[r2SCAN meta-GGA] AsPU (P4/nmm): intraband plasma frequency = 1.43 eV, rms band velocity at the Fermi level = 2.07 ×10⁵ m/s, interconnect figure of merit ρλ = 66.2 ×10⁻¹⁶ Ω m², ħω_p,min = 0.50 eV, ħω_p (max) = 1.71 eV, product of resistivity and electron mean free path along the most favourable axis = 47.1 ×10⁻¹⁶ Ω m²
[r²SCAN+rVV10] SbSe₃Sn₂ (Immm): intraband plasma frequency = 4.36 eV, rms band velocity at the Fermi level = 7.77 ×10⁵ m/s, interconnect figure of merit ρλ = 22.0 ×10⁻¹⁶ Ω m², ħω_p,min = 3.00 eV, ħω_p (max) = 5.21 eV, product of resistivity and electron mean free path along the most favourable axis = 17.8 ×10⁻¹⁶ Ω m²